{"formula": "TaLiO3", "sg": "R3c", "case": "LiNbO3 prototype, fully relaxed shear in the (0001)[1-100] slip system", "xc": "r2SCAN meta-GGA", "shear stress based on instantaneous area at a shear strain γ of 1.4% [GPa]": 1.35, "shear stress based on instantaneous area at a shear strain γ of 3.5% [GPa]": 3.25, "shear stress based on instantaneous area at a shear strain γ of 7% [GPa]": 5.90, "shear stress based on instantaneous area at a shear strain γ of 10.5% [GPa]": 7.80, "shear stress based on instantaneous area at a shear strain γ of 12.2% [GPa]": 8.31, "shear stress based on instantaneous area at a shear strain γ of 14% [GPa]": 8.54}
{"formula": "InGaZnO4 (amorphous, low density, 5.24 g/cm³)", "case": "O atom (neighbours Ga at 1.84 Å (which has 4 O), Zn at 1.90 Å (4 O), In at 2.09 Å (5 O); 3.32 Å from the defect) at an O vacancy holding one H (charge -1; as H on metal; the missing O was bonded to 1 In, 1 Ga and 1 Zn; nearest metals Zn at 1.5 Å, Ga at 1.9 Å, In at 2.2 Å, Zn at 2.7 Å and In at 3.1 Å)", "xc": "LAK ΔSCF on r²SCAN geometries", "remark": "not checked against measurements; a learned potential made the glass; metals trap two of the electrons, and in HSE06 such forms are almost never as stable as charge +1; without the cell's charged background, about 0.2 eV higher per unit of positive charge", "ΔBE(O 1s) relative to the O mean in the defect-free film [eV]": 0.06}
{"formula": "clean RuAl(110) slab", "case": "surface Ru atom (bonded to 6 Al and 4 Ru, and to S of the adsorbate; 0.1 Å above the adsorbate-free surface's top heavy atom) beside reacted EtSH (split into C2H5S (on Ru) and H (on Ru)), at a coverage of 1.00/nm²", "xc": "r²SCAN on r²SCAN+rVV10 geometries", "remark": "other products may be lower", "Bader charge on Ru in the ground state [e]": -1.48, "Bader charge of Ru with the core hole (hole charge included) [e]": -1.38}
{"formula": "amorphous Si3N4 with surface densities of 4.3 NH2 and 4.3 NH per nm²", "case": "reaction [CHO2]* + Ru(tmm)(CO)3 → [CHO2]Ru(tmm)(CO)2* + CO (Ru(tmm)(CO)3 = tricarbonyl(trimethylenemethane)ruthenium) at a full inhibitor layer of HCOOH (bound by HCOOH + NH2* → CHO2* + NH3; 4.3 per nm²), 1.16 nm² supercell", "xc": "rev-vdW-DF2//r²SCAN+rVV10", "remark": "not checked against measurements; its edge-sharing tetrahedra may be unusually reactive; one patch of a glass that a learned potential made; the slab has a lower form", "ΔEr for forming the adsorbed products from the non-interacting reactants [eV]": 0.79, "reaction energy between isolated reactants and isolated products [eV]": 1.00}
{"formula": "gas-phase reaction Bi(OMe)3 → BiH(OMe)2 + HCHO", "xc": "PBE0-D3(BJ)", "remark": "not checked against measurements", "ΔH^‡(298 K), single step [kJ/mol]": 161.8, "Δ‡S (one step, 298 K, 1 bar) [J/(mol K)]": 9}
{"formula": "gaseous Si(NEt2)(OMe)3", "case": "name: (diethylamino)trimethoxysilane", "xc": "binary-encounter-Bethe (BEB) theory on Hartree-Fock orbitals with an ωB97M-V threshold", "remark": "not checked against measurements", "total electron ionization cross section at 10 eV [Å²]": 0.295, "total electron ionization cross section at 12 eV [Å²]": 0.623, "total electron ionization cross section at 15 eV [Å²]": 2.36, "total electron ionization cross section at 20 eV [Å²]": 7.63, "total electron ionization cross section at 30 eV [Å²]": 16.7, "total electron ionization cross section at 50 eV [Å²]": 24.9}
{"formula": "bare Mo(110) slab", "case": "surface Mo atom (bonded to 10 Mo, and to Al of the adsorbate; 0.1 Å below the adsorbate-free surface's top heavy atom) beside intact adsorbed AlCl3, at a coverage of 0.89/nm²", "xc": "r²SCAN+rVV10", "remark": "at best metastable, as a reacted form is lower", "minimum Mo–Mo bond length [Å]": 2.60, "longest Mo–Mo bond length [Å]": 3.21, "substrate–adsorbate bond distance d(Mo–Al) [Å]": 2.60}
{"formula": "Os adatom on OsAl(111) (CsCl-type, Al-terminated)", "case": "most stable termination, unreconstructed", "xc": "r²SCAN + transition-state theory with r²SCAN vibrations", "remark": "this method missed its lab check on pure metals' adatoms; uses lower magnetic states in which it wasn't relaxed; this ideal face wouldn't be stable in equilibrium", "log10 of the surface-defect hopping diffusivity in cm²/s at 300 °C": -16.4}
{"formula": "defect complex V_O + 2 H near the heterointerface of an amorphous Al2O3 film on amorphous InGaZnO4", "case": "at a depth of 0.4 Å in amorphous Al2O3 from interface 2", "xc": "HSE06 hybrid DFT", "remark": "one site in one model; a metastable level; this method missed its lab check", "E(+1/0) − EV, with EV of amorphous InGaZnO4 [eV]": 2.07}
{"formula": "Cu atom dissolved interstitially in amorphous Y2Si2O7", "case": "energetically preferred site of each cell, arithmetic mean over cells", "xc": "r2SCAN meta-GGA", "remark": "not checked against measurements; a learned potential made the glass", "(2+/+) CTL above the VBM [eV]": 1.56, "(+/-) CTL above the VBM [eV]": 3.44}
{"formula": "Ru(0001) (clean surface)", "case": "TiCl4 adsorbed on a full inhibitor layer of bis(dimethylamino)dimethylsilane (bound by SiMe2(NMe2)2 → SiC6H17N2* + ½ H2; 1.9 per nm²), lateral cell area 1.57 nm², under 10 Pa of gas", "xc": "transition-state theory on r²SCAN+rVV10", "remark": "not checked against measurements; it binds more strongly between the inhibitors; the adsorbed precursor is ionized, so this holds only at about one per cell; with estimated vibrations", "base-10 logarithm of the equilibrium fractional coverage of the intact adsorbate at 250 °C, without reactions": -3.4}
{"formula": "Hacac adsorbed on Si-terminated MnP-type RhSi(011) (axes b < a < c)", "case": "Hacac: acetylacetone (enol)", "xc": "optB88-vdW//rev-vdW-DF2", "remark": "the same calculation in rev-vdW-DF2 missed its lab check", "adsorption energy ΔE_ads (exothermic negative) [eV]": -1.57, "formation energy relative to CH4(g), H2O(g) and H2(g) [eV]": 3.66}
{"formula": "cubic Dy2O3", "case": "Mo-for-Dy substitution, Wyckoff 8a site, 6-fold coordinated by O, mean neighbour distance 2.28 Å", "xc": "r²SCAN with HSE06 band edges", "remark": "less sure for a partly filled d or f shell; a charge may not be stable; the host's gap may be too narrow", "(0/-) CTL above the VBM [eV]": 5.43, "(0/-) CTL below the CBM [eV]": 0.03}
{"formula": "interstitial H in a stack of a-Al2O3 between Mo(110) electrodes, O-enriched by 6.2 per nm²", "case": "1.1 Å from the outermost atomic plane of the electrode at interface 1, 8.9×10¹³ cm⁻²", "xc": "r2SCAN meta-GGA", "remark": "one site in one model; not checked against measurements", "E_f at the electrode's EF (H2 molecule reference) [eV]": -0.55}
{"formula": "BF3 adsorbed on bare α-quartz SiO2(0001) with siloxane-bridge termination", "case": "undissociated, 0.70 molecules/nm²", "xc": "rev-vdW-DF2//r²SCAN+rVV10", "remark": "not checked against measurements", "adsorbate binding energy Eb (more negative = stronger binding) [eV]": -0.22}
{"formula": "Ge (Fd-3m) with In on 3.12% of the Ge sites (1.4×10²¹ cm⁻³)", "case": "periodic array of neutral dopants, at the undoped r2SCAN lattice, no spin-orbit coupling, conduction band edge taken at L", "xc": "HSE06 on r²SCAN geometries", "remark": "this method missed its lab check", "rigid-band blue shift of the absorption edge of the undoped host at the same hole density [eV]": 0.883, "hole optical mass from rigid-band filling of the pure host to the same carrier concentration [mₑ]": 0.318, "bare plasma energy for the same number of holes in the rigid bands of the undoped host [eV]": 2.44}
{"formula": "NiBa2Si3", "sg": "P-62m", "case": "DFT-r2SCAN optimised crystal structure", "xc": "HSE06 + Boltzmann transport with a constant mean free path", "remark": "not checked against measurements", "orbital magnetoresistance with the field perpendicular to the current (three-axis average, field × mean free path = 100 T nm) [%]": 2.8, "orbital magnetoresistance with the field perpendicular to the current (three-axis average, field × mean free path = 1000 T nm) [%]": 120, "relative resistivity change from orbital motion in a longitudinal magnetic field, averaged over three axes at Bℓ = 100 T nm [%]": 1.2, "relative resistivity change from orbital motion in a longitudinal magnetic field, averaged over three axes at Bℓ = 1000 T nm [%]": 32}
{"formula": "gas-phase reaction Ba(hfac)2 → Ba(hfac) + hfac", "case": "hfac: hexafluoroacetylacetonato", "xc": "a collision-limit estimate on r²SCAN-D4//PBE0-D3(BJ)", "remark": "not checked against measurements", "log10 of the upper-bound first-order rate constant (s⁻¹) in the high-pressure limit at 200 °C": -29.8, "log10 of the upper-bound first-order rate constant (s⁻¹) in the high-pressure limit at 300 °C": -21.0, "log10 of the upper-bound first-order rate constant (s⁻¹) in the high-pressure limit at 400 °C": -14.7}
{"formula": "gas-phase reaction CH3CH2OH + Si(OCH3)(OSiH3)3 → Si(OH)(OSiH3)3 + CH3CH2OCH3", "case": "second reactant: a molecular model of a methoxy group; surface modeled: silica", "xc": "PW6B95-D3(BJ)//ωB97X-D3(BJ)", "remark": "not checked against measurements", "enthalpic barrier at 298 K from infinitely separated reactants along the singlet reaction path [kJ/mol]": 266.5}
{"formula": "reaction Ir(chd)* → Ir(cyclo[CH2CHCHCHCHCH])* + H* on Ir(111)", "case": "chd: 1,3-cyclohexadiene", "xc": "r²SCAN+rVV10//rev-vdW-DF2", "remark": "this method puts whole depositions too far uphill", "ΔEr (each adsorbed species calculated separately) [eV]": -0.14}
{"formula": "an O vacancy with added H near the interface of amorphous SiO2 on amorphous InGaZnO4", "case": "0.3 Å into the amorphous SiO2 from interface 1", "xc": "r2SCAN meta-GGA", "remark": "one site in one model; a nearby site is lower; a lower state of another sort isn't counted; not checked against measurements", "H binding energy with EF at the conduction band edge of a-InGaZnO4 (free-atom reference, positive = bound) [eV]": 3.48}
{"formula": "HfO2", "sg": "Pca21", "case": "vacancy of Hf, net spin 0 μB at charge -2 and 1 μB at charge -3, in a metastable form at charge -2", "xc": "r2SCAN meta-GGA", "remark": "one charge is never the lowest (negative U)", "offset ΔQ of the potential energy curve minima for charge states -2 and -3 [amu^½ Å]": 5.20, "ΔR_max between charge states -2 and -3 [Å]": 0.43}
{"formula": "wurtzite AlN", "sg": "P63mc", "case": "H on N's site, charge -1, 1 unpaired electron, H relaxed off the site, like an interstitial beside a vacancy", "xc": "r2SCAN meta-GGA", "H off-centering distance d_off [Å]": 1.37}
{"formula": "bare NiSi(010), in the setting Pnma, whose b is the shortest axis", "case": "C atom (in C2H5; bonded to 2 H and C, and to Si of the surface) of reacted ZnEt2 (split into C2H5Zn (on Ni and Si) and C2H5 (on Si)), coverage 0.44 per nm²", "xc": "r²SCAN+rVV10", "remark": "the thin slab distorts; the surface is metastable, as it has a lower form; other products may be lower", "carbon–hydrogen bond length [Å]": 1.10, "C–C bond length [Å]": 1.53, "C–Si(surf) bond length [Å]": 1.90, "height along the surface normal, measured from the adsorbate-free slab's topmost heavy atom [Å]": 2.0}